Simulation summary

N4 Nb2 W1 Zr1 (P3m1, No. 156), Hf substituting for Nb (HfNb) (site 1 of 2), 1 in every 8 substituted by vdW-DF3-opt1 -> ΔE_sub -1.19 eV
TaAs (I41md), Ti substituting for Ta, 1 in 18 by HSE -> calculated highest occupied to lowest unoccupied eigenvalue gap 0.000 eV